Computed values

Na3BiS4 in I-42m, No. 121
functional: r2SCAN+SOC
remark: doubtful
hole effective mass (harmonic mean over directions): 2.103 m_0

Sr2CuNi2 in Immm, No. 71
functional: DFT-LDA
remark: doubtful: it includes the strain energy of another functional's geometry
formation energy per atom: 0.04 eV atom⁻¹